Calculated properties

- cubic antiperovskite Ca3NSb, ε_biax = -3% in the (111) plane, all other strains zero: PET-OMAD-S (machine-learned potential) strain energy Es 20.67 meV/atom, average of the two in-plane principal stresses (tension taken as positive) -5.351 GPa
- calcite CaCO3 (R-3c, No. 167), biaxially strained by -0.8% in the (0001) plane: PW91 strain energy Es 0.670 meV/atom, average of the two in-plane principal stresses (tension taken as positive) -1.077 GPa
- cubic BAs (F-43m), -0.75% uniaxial strain along [110]: PET-MAD-S 1.6 (machine-learned potential) strain energy Es 0.712 meV/atom, stress along the uniaxial loading direction (positive for tension) -2.214 GPa
- zinc-blende SiC, +3% axial strain in the [111] direction: DFT-r2SCAN strain energy Es 15.56 meV/atom, stress along the uniaxial loading direction (positive for tension) 15.78 GPa
- fluorite-type Ga2Au, uniaxial ε_[001] = +3%, ε⊥ = 0: CHGNet 0.3.0 (machine-learned potential) strain energy Es 3.317 meV/atom, stress along the uniaxial loading direction (positive for tension) 1.635 GPa
- GaBAs2 (P-4m2), -3.6% uniaxial strain along [110], other dimensions held: DFT (LDA) strain energy Es 12.39 meV/atom, stress along the uniaxial loading direction (positive for tension) -6.123 GPa
- TiSiC2 (R3m, No. 160), biaxially strained by +1% in the (0001) plane: WC strain energy Es 2.751 meV/atom, average of the two in-plane principal stresses (tension taken as positive) 3.882 GPa
- diamond cubic Sn, biaxially strained by +4.5% in the (001) plane: GFN1-xTB (tight binding) strain energy Es 23.78 meV/atom, average of the two in-plane principal stresses (tension taken as positive) 2.446 GPa
- alpha-Ti (P63/mmc), -3.6% biaxial strain in the (0001) plane: GFN1-xTB (tight binding) strain energy Es 42.46 meV/atom, average of the two in-plane principal stresses (tension taken as positive) -11.30 GPa
- L12 Ag3Mg, biaxially strained by -1.6% in the (001) plane: DFT-PBE (remark: doubtful) strain energy Es 1.906 meV/atom
- hexagonal InGaO3 (P63/mmc), +0.8% uniaxial strain along [0001]: DFT-PBEsol strain energy Es 0.392 meV/atom, stress along the uniaxial loading direction (positive for tension) 1.562 GPa
- α-quartz SiO2, ε_biax = +1% in the (0001) plane, all other strains zero: DFT-PBEsol strain energy Es 0.225 meV/atom, average of the two in-plane principal stresses (tension taken as positive) 0.781 GPa
- rutile GeO2 (P42/mnm), +3% biaxial strain in the (100) plane: PET-OMAD-S (machine-learned potential) strain energy Es 20.33 meV/atom, average of the two in-plane principal stresses (tension taken as positive) 11.33 GPa
- ZnBeS2 (P3m1, No. 156), ε_biax = +3% in the (0001) plane, all other strains zero: DFT-PBE strain energy Es 15.95 meV/atom, average of the two in-plane principal stresses (tension taken as positive) 4.905 GPa
- face-centered cubic Ag, biaxially strained by -1.5% in the (001) plane: DFT-PBEsol (remark: doubtful: the k-mesh, or the interpolation on it, may be too coarse) strain energy Es 1.783 meV/atom, average of the two in-plane principal stresses (tension taken as positive) -1.457 GPa
- ordered ZnS0.5Te0.5 (P-4m2, No. 115), biaxially strained by +3.6% in the (001) plane: Stillinger-Weber (force field) strain energy Es 21.60 meV/atom, average of the two in-plane principal stresses (tension taken as positive) 3.662 GPa
- zinc-blende ZnS, ε_biax = -3% in the (001) plane, all other strains zero: DFT-PBEsol strain energy Es 22.77 meV/atom
- ordered Sn0.25Si0.75 (Fmm2, No. 42), biaxially strained by -0.5% in the (001) plane: optB88-vdW strain energy Es 0.488 meV/atom, average of the two in-plane principal stresses (tension taken as positive) -0.613 GPa
- GaIn2N3 (P-3m1, No. 164), biaxially strained by +3% in the (0001) plane: MACE-MPA-0 (machine-learned potential) strain energy Es 23.20 meV/atom, average of the two in-plane principal stresses (tension taken as positive) 9.791 GPa
- hcp Zn (P6_3/mmc, No. 194), biaxially strained by +2.4% in the (0001) plane: PBEsol+D3(BJ) strain energy Es 6.954 meV/atom, average of the two in-plane principal stresses (tension taken as positive) 3.001 GPa
- wurtzite ZnO (P63mc), +2.25% biaxial strain in the (0001) plane: PET-OMat-S+D3(BJ) (machine-learned potential) strain energy Es 7.658 meV/atom, average of the two in-plane principal stresses (tension taken as positive) 4.399 GPa
- hcp Cd, +0.8% axial strain in the [0001] direction: DFT-PBEsol (remark: doubtful: the k-mesh, or the interpolation on it, may be too coarse) strain energy Es 0.286 meV/atom, stress along the uniaxial loading direction (positive for tension) 0.667 GPa
- fcc Cu, biaxially strained by +1.6% in the (001) plane: EAM (force field) strain energy Es 1.798 meV/atom, average of the two in-plane principal stresses (tension taken as positive) 1.510 GPa
- AlB2-type VB2 (P6/mmm, No. 191), +0.75% axial strain in the [11-20] direction: PET-OMAD-S (machine-learned potential) strain energy Es 0.853 meV/atom, stress along the uniaxial loading direction (positive for tension) 4.597 GPa